Calculated properties

## monoclinic Y3LuGa3B (Cm, No. 8)
LAK results
remark: doubtful: it includes the strain energy of another functional's geometry
mixing energy relative to Y3LuB4 and Y3LuGa4 in the Cm structure: 140.6 meV/atom